Computed values

Al$_7$PSb$_6$ (space group I$\bar{4}$m2, no. 119) / MS0 / electron effective mass: 0.30 electron masses
Ga$_3$InAs$_2$Sb$_2$ (space group Pmm2, no. 25) / DFT-r2SCAN / lattice constant a: 4.255 Å / lattice constant b: 8.489 Å / lattice constant c: 6.024 Å / density: 5.475 g/cm³ / mean distance to the nearest neighbour: 2.558 Å
SiGe (space group I-4), on the lattice of SiSn / DFT-r2SCAN / bulk modulus: 22 GPa
Mn$_4$P$_3$ (space group C2/m, no. 12), at 6 GPa / DFT-PBEsol / volume: 11.0 Å³ per atom
Ti3Co3NiPtAl2 (space group Cm), -1.2% uniaxial strain along [010] / DFT-r2SCAN / longest distance from Pt to its first shell of neighbours: 3.132 Å / mean transverse strain: 0.406 %
Hg3WN4 (space group I-42m) / DFT-r2SCAN (remark: doubtful: a label or description may not fit the structure that was computed) / longest distance from N to its first shell of neighbours: 1.881 Å
TiSn3SSe7 (space group Pm) / r2SCAN+rVV10 / theoretical band gap: 0.00 eV
Ge4SSe2Te (space group R3m) / PET-MAD-S 1.6 (machine-learned potential) / volume: 24.1 Å³ per atom